Computed values

With DFT-HSE06, we obtain for Rb3KC4O4 [Amm2] (remark: doubtful: the cell and its end members may not have kept one structure) an energy of mixing from KCO and RbCO in the I4/mmm structure of 4.226 meV/atom.